Crystal & Space group & System & Method & Remark & Result \\
\hline
hexagonal MgMoN$_{2}$ & P6$_{3}$/mmc, no. 194 & point defect $\mathrm{Pt_{Mo}}$, substituted fraction x = 1/8 & DFT-HSE06 & - & theoretical largest spacing between adjacent energy levels near the Fermi level 0.411 eV; theoretical energy gap between occupied and unoccupied states 0.000 eV \\
tetragonal ZrPdHg$_{2}$ & P4/mmm, no. 123 & - & MACE-MPA-0 (machine-learned potential) & doubtful: it relaxed to a cell whose proportions differ from the given one's by over 8% & arithmetic mean of the Voigt and Reuss shear moduli 23.75 GPa; modulus of elasticity (Hill average) 65.78 GPa; elastic stiffness constant C$_{11}$ 111.4 GPa; elastic stiffness constant C$_{12}$ 93.95 GPa; elastic stiffness constant C$_{13}$ 81.30 GPa; elastic stiffness constant C$_{33}$ 120.9 GPa \\
intermetallic ScRhPt2 & P4/mmm & - & DFT-r2SCAN & - & density of states N(E) averaged over approximately E$_{F}$ ± 0.4 eV 0.758 states/eV per atom \\
PdNi3Ga3Al & R3 & neutral Al vacancy, 32-atom cell, from the pure elements & DFT-r2SCAN & - & E$_{form}$ 2.89 eV \\
rhombohedral Ba$_{2}$Pd$_{6}$AlSb & R$\bar{3}$m, no. 166 & - & DFT-r2SCAN & - & density of states N(E) averaged over approximately E$_{F}$ ± 0.2 eV 0.341 states/eV per atom \\
monoclinic TiSbSe$_{4}$ & C2/m, no. 12 & 2D sheet, layer count 2 & r2SCAN+D3(BJ) & - & workfunction 5.70 eV \\
ZrSeTe & P63mc & sheet, 5 layers & mBEEF & - & E$_{vac}$ − E$_{VBM}$ 5.20 eV \\
monoclinic AgTeI & C2/m, no. 12 & (010) face, t$_{film}$ = 10.5 Å & DFT (LDA) & doubtful: it includes the strain energy of another functional's geometry & E$_{surf}$ 0.44 J/m² \\
tetragonal Ag$_{2}$HgSiS$_{4}$ & I$\bar{4}$2m, no. 121 & - & DFT (LDA) & - & V/N 21.0 A^3/atom \\
Ir2Ni & Pnma & (001) surface, 15.8 Å film & DFT-HSE06 & - & density of states N(E) averaged over approximately E$_{F}$ ± 0.2 eV 0.925 states/eV per atom \\
HfVGe & P4/nmm & (100) surface, 14.6 Å film & DFT-r2SCAN & - & E$_{surf}$ 2.59 J/m² \\
tetragonal CrCo$_{5}$Ga$_{4}$ & P4/mmm, no. 123 & (101) face, t$_{film}$ = 8.3 Å & DFT-PBEsol & - & density of states N(E) averaged over approximately E$_{F}$ ± 0.2 eV 0.835 states/eV per atom; spin polarisation near the Fermi level 16.97 %; largest single-site spin moment (m$_{max}$) 1.319 Bohr magnetons \\